Calculated properties

crystal	case	method	shortest distance from the molecule's H to the surface's Cu [Å]	height of the precursor's Ru above the undisturbed layer's top heavy atom [Å]	net Bader charge of the adsorbed molecule [e]
clean Cu(111)	tricarbonyl(2,3-dimethylbutadiene)ruthenium adsorbed on a full inhibitor layer of 3-hexyne (bound by hexyne → C6H9* + ½ H2; 2.7 per nm²), less one molecule per cell,, surface cell area 1.48 nm²	r2SCAN+rVV10	2.69	1.5	-0.05